Calculated properties

harmonic transition-state theory on RPBE//rev-vdW-DF2 run on reaction Al(CH3)3* → Al(CH3)2* + CH3* on Al-terminated γ-TiAl(110) precovered with 8.8 CH3 per nm², slab area 1.37 × 10⁻¹⁴ cm² per cell (remark: the surface itself rearranges; an adsorbed state may be short-lived; it may split as it lands; the layer has a lower arrangement that the search missed; the saddle has no imaginary mode on a rigid slab; the layer rearranges into a higher form than its reference, and a lower one may exist; the search may have missed a lower arrangement of the layer; may include a further rebuilding of the surface; the layer is metastable; may be too fast, as any rise to the separated fragments isn't counted; the reactant is unbound in this method, so this means little) finished: log10 kf(200 °C) in s⁻¹ = -32.7, log10 kf(300 °C) in s⁻¹ = -25.4, log10 kf(400 °C) in s⁻¹ = -20.4
r²SCAN+rVV10 run on a-InGaZnO4 terminated by OH at an areal density of 6.9 nm⁻², band of the O-H stretch of weakly hydrogen-bonded OH bonded to two Zn (one mode per cell) at the reacting site before the step O-H* + O-SiH3* → (O)2SiH2* + H2 (earlier: SiH3(NiPr2) binds at O-H and loses NiPr2 as HNiPr2), computational cell 1.2 nm² in area (remark: not checked against measurements; one small patch, and a learned potential made the glass) finished: absolute IR intensity A per cell (E-field perpendicular to the surface) = 19 km/mol
LAK on r²SCAN+rVV10 geometries run on F-substituted 2H-MoTe2 (P63/mmc, 2.08% of Te replaced, N_F = 5.4×10²⁰ cm⁻³), 3D bulk layered phase, charge-neutral ordered dopants, undoped r2SCAN+rVV10 cell, dopant site with only a mirror plane (m), no spin-orbit (remark: not checked against measurements; another form is close in energy, and other methods may prefer it; other states lie between the host-like edges) finished: calculated ΔEg on doping (host-like band edges) = 0.013 eV
r²SCAN+rVV10 run on a shorted capacitor of wurtzite ZnO (0001) between N-ended MoN(0001) electrodes, 8 cation planes thick, NiAs-type MoN strained to fit the film, abrupt single-domain model, planes counted from the interface that the polarization points away from (remark: not checked against measurements; an electrode reconstructed) finished: mean Bader charge per cation in cation plane 7 = 1.27 e, mean Bader charge per cation in cation plane 8 = 1.29 e
rev-vdW-DF2 run on Sc substituting for one Si atom at a depth of 5.6 Å in Si-terminated ZrSi2(021), cell axes ordered c < a < b, Sc displaced from the lattice site after relaxation finished: height h of Sc above the top atoms of the bare surface = -5.94 Å, shift of Sc from its lattice site = 0.96 Å, d_min(Sc–Si) = 2.77 Å, d_min(Sc–Zr) = 2.81 Å, Bader net atomic charge Q(Sc) = 1.07 e, maximum atomic displacement d_max in the host = 0.40 Å
PBEsol ΔSCF on r²SCAN+rVV10 geometries run on bare, unpassivated (101) surface of the anatase polymorph of TiO2, N atom (bonded to 2 C and Si, and to Ti of the surface; one of 2 alike) of intact adsorbed SiH(NMe2)3, 0.86 nm⁻² coverage (remark: its lab check passed, but had no case like this; at best metastable, as a reacted form is lower) finished: N 1s BE (vs. E_vac of the adsorbate-free surface, one-point calibration to experiment) = 404.68 eV
r²SCAN+rVV10 run on uncovered (111) face of rhodium, band of the W-Cl stretch of Cl bonded to W (one mode per cell) at the reacting site after the step WCl5 → WCl4* + Cl*, computational cell 1.0 nm² in area (remark: the product may have lower forms) finished: d_avg of the bonds involved in the stretching mode = 2.286 Å, k∥ (Cartesian, interatomic, along the bond) = 12.1 eV/Å²
r²SCAN run on amorphous Ga-Zn oxide (Ga:Zn = 2:1), Zn atom (bonded to 4 O; 2.63 Å from the defect) at interstitial H (charge -1; as H on metal; nearest metals Ga at 1.6 Å, Ga at 2.5 Å, Zn at 2.6 Å, Ga at 2.9 Å and Ga at 3.1 Å) (remark: not checked against measurements; a learned potential made the glass; usually not the lowest form at this charge; without the cell's charged background, about 0.2 eV higher per unit of positive charge; with the core hole its sign may differ) finished: initial-state Zn 1s core-level shift (CLS) from the mean Zn binding energy in the defect-free film = -0.12 eV, defect-induced initial-state shift in the Zn 1s binding energy of the same atom = -0.04 eV
PBEsol + harmonic transition-state theory on rescaled r²SCAN geometries and vibrations run on Ta5N6 in P6_3/mcm, O_i diffusion, parallel to [001], where diffusion is fastest (remark: not checked against measurements; the real crystal is probably full of vacancies, unlike this ideal one; a lower path may have been missed; most of the impurity would be trapped at vacancies, so a measured diffusivity would be lower) finished: base-10 logarithm of the diffusivity D (m²/s) at 100 °C = -30.1, base-10 logarithm of the diffusivity D (m²/s) at 400 °C = -19.3, base-10 logarithm of the diffusivity D (m²/s) at 800 °C = -14.3, activation energy for diffusion from the Arrhenius slope at 400 °C = 1.79 eV, common logarithm of the diffusion frequency factor D₀ in m²/s at 400 °C = -5.9
HSE06 (partly with r²SCAN force constants) + T-matrix and Boltzmann transport run on wurtzite AlN in P63mc, Ti on Al's site, neutral, 1 unpaired electron, 1e20 defects/cm³ (remark: the same calculation in r2SCAN missed its lab check; leaves out scattering by the defect's spin or reorientation) finished: average inverse phonon lifetime due to defects at 2 THz = 0.99 ns⁻¹, average inverse phonon lifetime due to defects at 3 THz = 9.9 ns⁻¹, average inverse phonon lifetime due to defects at 4 THz = 150 ns⁻¹, average inverse phonon lifetime due to defects at 6 THz = 110 ns⁻¹, average inverse phonon lifetime due to defects at 12 THz = 58 ns⁻¹
RPBE on r²SCAN geometries run on TiAl3 in I4/mmm, vacancy-mediated Sb diffusion, replacing aluminum, with an aluminum-site vacancy as its partner (remark: not checked against measurements; an upper bound; activation energies built on it missed their lab check) finished: Em in the (001) plane = 0.93 eV, Em (3D), upper bound = 1.61 eV, E_saddle,max (solute hops) − E_min (solute–vacancy pair) = 0.78 eV
LAK on r²SCAN geometries run on a-InGaO (In:Ga = 1:2), Ga atom (bonded to 4 O; 3.63 Å from the defect) at an O vacancy holding one H (charge -1; as H on metal; the missing O was bonded to 2 Ga; nearest metals Ga at 1.4 Å, Ga at 1.7 Å, Ga at 2.6 Å, In at 2.9 Å and In at 3.5 Å) (remark: such values missed their lab check; a learned potential made the glass; metals trap two of the electrons, and in HSE06 such forms are almost never as stable as charge +1) finished: ⁷¹Ga quadrupolar coupling constant C_Q = 20.5 MHz
PBEsol run on RhAl (CsCl prototype), Σ3 (111)[1-10] symmetric tilt grain boundary, Al on Rh site, one antisite atom per 0.61 nm² (remark: not checked against measurements; the fracture surfaces are metastable) finished: antisite-induced change in the ideal work of separation, per antisite atom, in the Rice-Wang model (negative if cohesion is weakened), antisite atom at the lowest-energy site on either fracture surface = -1.02 eV
r²SCAN on r²SCAN+rVV10 geometries run on bare monoclinic HfO2(-111), intact adsorbed NMe3, coverage 0.76 per nm² finished: adsorbate-induced VL shift vs. the surface before adsorption = -0.73 eV
r²SCAN+rVV10 run on slab of Pca2_1 Hf0.5Zr0.5O2(001) in contact on both sides with the (001) surface of short-circuited tantalum electrodes, MFM stack with abrupt interfaces, single-domain ordered-alloy FE of 8 cation layers, BCC tantalum strained to the FE lattice, P counted from nonpolar cubic fluorite (remark: not checked against measurements) finished: internal electric field along the film normal (positive along the polarization) = -1.7 MV/cm
TASK on r²SCAN geometries run on R3m-phase InGaZnO4 doped on the Zn site at B/(B + Zn) = 11.1 at.% (1.4×10²¹ B atoms/cm³), Ga and Zn ordered into separate layers, periodic C1h impurity centers in the neutral charge state, lattice vectors from r2SCAN before doping, SOC off (remark: not checked against measurements; another form is close in energy, and other methods may prefer it) finished: free-electron-to-donor ratio n/ND = 1
harmonic transition-state theory on optB88-vdW//rev-vdW-DF2 run on CF2C(O)CC(CF2)O* → CF2C(O)CC(CF)O* + F* step on a η2-CuAl(001) slab with Al/Cu termination, Miller indices referred to axes b < c < a (remark: the same calculation in rev-vdW-DF2 missed its lab check on barriers; the saddle has no imaginary mode on a rigid slab) finished: log10 kf(200 °C) in s⁻¹ = 10.1, log10 kf(300 °C) in s⁻¹ = 10.4, log10 kf(400 °C) in s⁻¹ = 10.7, log10 of the reverse rate constant in s⁻¹ at 300 °C, per site at unit coverages = -5.2
r²SCAN run on α-quartz SiO2 in P3221, vacancy of O next to interstitial H, net spin 0 μB at charge +3 and 1 μB at charge +2 (remark: one charge is never the lowest (negative U); the pair isn't bound at some charges; an unsure charge correction; such energies were too low in their lab check) finished: vertical absorption energy for exciting an electron from the defect at charge +2 to the conduction band = 6.32 eV, vertical luminescence energy for valence-band hole capture, initial defect charge +2 = 0.29 eV
r²SCAN run on a-GaZnO (Ga:Zn = 1:1), O atom (bonded to 2 Ga and 2 Zn; 3.00 Å from the defect) at an O vacancy holding one H (charge +1; as H on metal; the missing O was bonded to 1 Ga and 2 Zn; nearest metals Zn at 2.0 Å, Ga at 2.1 Å, Zn at 2.3 Å, Ga at 2.9 Å and Ga at 3.2 Å) (remark: not checked against measurements; a learned potential made the glass; without the cell's charged background, about 0.2 eV higher per unit of positive charge; with the core hole its sign may differ) finished: initial-state O 1s core-level shift (CLS) from the mean O binding energy in the defect-free film = 0.62 eV, defect-induced initial-state shift in the O 1s binding energy of the same atom = 0.07 eV
r²SCAN run on Ge at the Mo(110)/TiN(111) coincidence interface with Ti-terminated TiN, minimum-energy site, areal solute density 1/0.98 nm⁻², commensurate 14:13 surface cells, θ = 0.8°, ε(TiN) = 0.2%, -2.7% (remark: an idealized interface, with no sites tried inside the TiN) finished: closest Ge-Ti separation at the solute atom = 2.70 Å, closest Ge-Mo separation at the solute atom = 2.71 Å, Bader charge on the Ge solute atom = -0.90 e, atomic magnetic moment of the Ge solute, Hirshfeld partitioning = 0.00 Bohr magnetons, atomic volume of the Ge solute (Voronoi) = 16.3 Å^3
r²SCAN run on a-In2O3, In atom (with a share of the trapped electrons; neighbours O at 2.12, 2.13, 2.19 and 2.38 Å; nearest metal In at 2.77 Å; 4.03 Å from the defect) at interstitial H (charge -1; as a hydroxyl; nearest metals In at 2.7 Å, In at 2.8 Å, In at 2.9 Å, In at 3.2 Å and In at 3.7 Å) (remark: such values missed their lab check, which had only other elements; a learned potential made the glass; metals trap two of the electrons, and in HSE06 such forms are almost never as stable as charge +1) finished: ¹¹⁵In NMR quadrupolar coupling parameter C_Q = -303 MHz, EFG asymmetry parameter η = 0.20
harmonic transition-state theory on rev-vdW-DF2 run on the reaction Ni(Me-amd)2* → Ni(Me-amd)* + Me-amd* on Ni/Si-terminated NiSi(111) precovered with 2.6 H per nm², 1.54 nm² cell, Me-amd: N,N'-dimethylacetamidinate (remark: this method missed its lab check on clean surfaces' barriers; the saddle has no imaginary mode on a rigid slab; may be too fast, as any rise to the separated fragments isn't counted) finished: log10 kf(200 °C) in s⁻¹ = 9.5, log10 kf(300 °C) in s⁻¹ = 10.1, log10 kf(400 °C) in s⁻¹ = 10.5, log₁₀ of the reaction probability per gas-surface collision at 300 °C, without blocking by the layer = 0.0
DLPNO-CCSD(T)/CBS//B3LYP-D4 plus ωB97M-V/SMD solvation run on aqueous cleavage of the Si-P bond of SiF3-PH2 (a cluster model of phosphorus-doped silicon) by F⁻, 3 extra explicit H2O, [etchant] = 1 M, associative pathway (remark: this method missed its lab check) finished: free energy of the pre-reaction complex with respect to the isolated reactants at 25 °C = 37.9 kJ/mol, relative Gibbs energy of intermediate 1 (adduct, 25 °C, separated reactants = 0) = -23.5 kJ/mol, ΔG_TS2 relative to the free reactants (Si-O bond forming, T = 25 °C) = -3.3 kJ/mol, ΔG of the second intermediate vs. separated reactants (adduct, 25 °C) = -6.7 kJ/mol, G_rel of TS3 (breaking Si···P bond, 3 H transfers, zero at separated reactants, 25 °C) = 49.2 kJ/mol, ΔG of the product complex vs. separated reactants (25 °C) = -108.4 kJ/mol
r²SCAN+rVV10 run on Pt(111)/wz-Al0.67Sc0.33N(0001)/Pt(111) heterostructure under short-circuit conditions, 8 cation planes thick, ordered alloy with zigzag chains of the rarer cation, fcc Pt strained to fit the film, abrupt single-domain model, with Ga in place of all the outermost cations at its top interface (remark: not checked against measurements) finished: ferroelectric modulation of the two-interface mean electron barrier (P↑ minus P↓) = 0.12 eV, energy of the up-polarized state relative to the down-polarized state = -0.62 J m-2, top-electrode bias that makes the up and down polarization states degenerate, to first order = 0.28 V